DFT results

Calculations on Ge5KP7 (space group Pmc21, No. 26) with r²SCAN+rVV10 yield a net magnetic moment μ of 0.00 μB/atom.
With r²SCAN+rVV10, we obtain for ordered GeTe0.5Se0.5 (space group R-3m, No. 166) a net magnetic moment μ of 0.00 μB/atom.
Calculations on As2Ga4Se3 (space group Imm2, No. 44) with HSE06 yield a net magnetic moment μ of 0.00 μB/atom.
Calculations on intermetallic LiHg2Sn (space group P4/mmm, No. 123) with r2SCAN yield a net magnetic moment μ of 0.00 μB/atom.